According to AM05, 3R-NbSe2 (space group R3m) ((0001) in-plane biaxial strain of -1.5%) has an average DOS within approximately ±0.2 eV of the Fermi level of 0.820 states/eV per atom and a mean magnitude of the group velocity on the Fermi surface of 2.720 10⁵ m/s.